DFT results

When orthorhombic Rh6Ga5Al [Immm] is calculated with DFT-r2SCAN, the electric field gradient Vzz at Al is 0.01 ×10²¹ V/m². We ran DFT-r2SCAN on cubic Bi4Au3O12 [Im-3] and found that its electric field gradient Vzz at Bi is 8.55 ×10²¹ V/m², its electric field gradient asymmetry η at the bismuth nucleus is 0.00, its absolute value of eQV_zz/h at the bismuth nucleus is 87.2 MHz, its highest NQR transition frequency for Bi is 14.5 MHz, its electric field gradient Vzz at O is -14.4 ×10²¹ V/m² and its electric field gradient asymmetry η at the oxygen nucleus is 0.25. We ran DFT-r2SCAN on monoclinic La4CO2S [P2/m] and found that its electric field gradient Vzz at C is 0.38 ×10²¹ V/m², its electric field gradient asymmetry η at the carbon nucleus is 0.12, its electric field gradient Vzz at S is 0.91 ×10²¹ V/m², its electric field gradient asymmetry η at the sulfur nucleus is 0.84, its absolute value of eQV_zz/h at the sulfur nucleus is 1.53 MHz and its highest NQR transition frequency for S is 0.851 MHz. We ran r²SCAN+rVV10 on orthorhombic GdSb2 [Cmce] and found that its electric field gradient Vzz at Gd is 4.48 ×10²¹ V/m², its electric field gradient asymmetry η at the gadolinium nucleus is 0.59, its absolute value of eQV_zz/h at the gadolinium nucleus is 137 MHz and its highest NQR transition frequency for Gd is 72.6 MHz.